Calculated properties

crystal & symmetry & system & theory & remark & formation energy E$_{f}$ [eV] \\
\hline
CdHgSe$_{2}$ & R3m & neutral Cd on the Hg site (CdHg), 28-atom simulation cell, with respect to the elemental phases & r²SCAN+rVV10 & doubtful: it includes the strain energy of another functional's geometry & -0.97 \\
YSc$_{2}$Al$_{2}$N$_{5}$ & R3m & neutral Sc monovacancy (VSc) (site 1 of 2), 40-atom simulation cell, with respect to the elemental phases & DFT-PBEsol & - & 9.77 \\
InCuGa$_{2}$O$_{4}$ & P$\bar{6}$m2 & neutral In on the Cu site (InCu), 32-atom simulation cell, with respect to the elemental phases & DFT-r2SCAN & doubtful: it includes the strain energy of another functional's geometry & 1.08 \\
NbMoN$_{2}$ & P$\bar{6}$m2 & neutral C interstitial defect (C$_\text{i}$), 36-atom simulation cell, with respect to the elemental phases & DFT-PBE & - & 3.56 \\
Ga$_{6}$N$_{3}$P$_{2}$As & P1 & neutral Ga monovacancy (VGa) (site 5 of 6), 24-atom simulation cell, with respect to the elemental phases & DFT-PBE & doubtful: it includes the strain energy of another functional's geometry & 2.12 \\
W2SSe3 & P3m1 & neutral W vacancy (next to 3 S and 3 Se), 24-atom cell, from the pure elements & DFT-r2SCAN & doubtful: it includes the strain energy of another functional's geometry & 5.39 \\
Sn$_{2}$Ge$_{5}$Si & R3m & neutral Si monovacancy (VSi), 32-atom simulation cell, with respect to the elemental phases & DFT-r2SCAN & - & 1.76 \\
InGa2Al2N5 & R3m & neutral Cu interstitial, 30-atom cell, from the pure elements & LAK & doubtful: it includes the strain energy of another functional's geometry & 5.44 \\
Zr$_{2}$Ta$_{5}$C$_{7}$ & C2/m & neutral Zr on the Ta site (ZrTa) (site 3 of 3), 28-atom simulation cell, with respect to the elemental phases & DFT-PBEsol & - & -0.50 \\
CuAu-I ordered InGaAs$_{2}$ & P$\bar{4}$m2 & neutral Ga monovacancy (VGa), 32-atom simulation cell, with respect to the elemental phases & MACE-MPA-0 (machine-learned potential) & - & 1.97 \\
Ge5Si2 & P-1 & neutral Ge-on-Si antisite (next to 4 Ge), 28-atom cell, Ge-rich & DFT-PBEsol & - & 0.02 \\
Ba$_{2}$AlTaO$_{6}$ & P4/mmm & neutral Ta monovacancy (VTa), 40-atom simulation cell, with respect to the elemental phases & SevenNet-l3i5+D3(BJ) (machine-learned potential) & - & 14.47 \\
MoAl$_{5}$ & R$\bar{3}$c & neutral Mo on the Al site (MoAl) (next to 10 Al and 2 Mo), 48-atom simulation cell, Mo-rich chemical potentials & r²SCAN+rVV10 & - & 0.53 \\
Sn$_{2}$S$_{2}$TeSe & P3m1 & neutral Sn on the Te site (SnTe) (site 2 of 2), 36-atom simulation cell, with respect to the elemental phases & DFT (LDA) & doubtful: it includes the strain energy of another functional's geometry & -0.10 \\
ScTaO$_{4}$ & Cmmm & neutral Sc monovacancy (VSc), 24-atom simulation cell, with respect to the elemental phases & DFT-PBE & - & 13.89 \\
Al2GaInSe6 & R3 & neutral H interstitial defect, 30-atom cell, from the pure elements & DFT-PBEsol & - & 1.11 \\